Calculated properties

cubic Y2O3, N–Al complex (NO–AlY) | DFT-r2SCAN | minimum energy found with respect to the nearest pair for charge -1 and defect–defect distance 4.0 Å: 0.26 eV | minimum energy found with respect to the nearest pair for charge -1 and defect–defect distance 4.22 Å: 0.21 eV | minimum energy found with respect to the nearest pair for charge -1 and defect–defect distance 4.47 Å: 0.22 eV | minimum energy found with respect to the nearest pair for charge -1 and defect–defect distance 4.49 Å: 0.22 eV | minimum energy found with respect to the nearest pair for charge -1 and defect–defect distance 4.5 Å: 0.25 eV | minimum energy found with respect to the nearest pair for charge -1 and defect–defect distance 4.51 Å: 0.22 eV
β-Mg2V2O7, O-site vacancy (v_O), site 2i at 0.32 0.26 0.23 | r²SCAN with HSE06 band edges (remark: further charges may be stable) | trap level E_t − E_v (2+/+): 2.71 eV | trap depth E_c − E_t (2+/+): 1.61 eV